Simulation summary

PET-OMat-S (machine-learned potential) gives Hg₅MgSe₃Te₃ (space group P3m1, trigonal) a VRH shear modulus G of 12.85 GPa, an E_VRH of 34.48 GPa, an elastic stiffness c11 of 55.48 GPa, an elastic stiffness c12 of 30.44 GPa, an elastic stiffness c13 of 23.77 GPa and an elastic stiffness c33 of 59.94 GPa.
MACE-MPA-0 (machine-learned potential) gives Ni₇Pd (space group Fm-3m, cubic) a VRH shear modulus G of 91.97 GPa, an E_VRH of 240.3 GPa, an elastic stiffness c11 of 280.6 GPa, an elastic stiffness c12 of 169.7 GPa, an elastic stiffness c44 of 129.1 GPa and a Poisson's ratio (Hill) of 0.306.